First-principles data

| Crystal | Symmetry | Functional | Remark | Polycrystalline shear wave velocity [km/s] | Elastic Debye temperature θ_D [K] |
|---|---|---|---|---|---|
| Ni₇Al intermetallic | I4/mmm, #139 | PBEsol | - | 3.429 | 518.7 |
| Cu₃SnSb (copper tin antimonide) | P2₁/m, #11 | r²SCAN | - | 1.534 | 201.3 |
| Zn2SiGeAs4 | Ama2 | SevenNet-l3i5 (machine-learned potential) | - | 2.056 | 241.5 |
| Ir₂Ru₂SrBaO₁₂ | C2, #5 | MACE-MPA-0 (machine-learned potential) | - | 2.193 | 295.8 |
| ordered MgAs₁.₇₅P₀.₂₅ | P1, #1 | MACE-MPA-0 (machine-learned potential) | - | 2.125 | 237.7 |
| InCdZnNaS₄ | Cm, #8 | PBEsol | - | 1.771 | 207.0 |
| MnPt₇Si₂ (manganese platinum silicide) | I4/mmm, #139 | PBEsol | not the ground state | 2.249 | 304.8 |
| Al₄Rh₄Ir₄Cd₃Mg | P4̄3m, #215 | PET-OMat-S (machine-learned potential) | - | 2.549 | 344.1 |
| PtAuAg₂ intermetallic | C2/m, #12 | PBEsol | - | 1.692 | 224.8 |
| Zn4SnSiGe2P8 | Cm | PET-OMAD-S (machine-learned potential) | - | 2.982 | 363.8 |
| Al₃Ni₂CoZrHf₂ | Amm2, #38 | SevenNet-0 (machine-learned potential) | - | 1.298 | 175.7 |
| Cd₂Mg₂Cs₄Sb₃As | Fmm2, #42 | r²SCAN | - | 1.573 | 158.0 |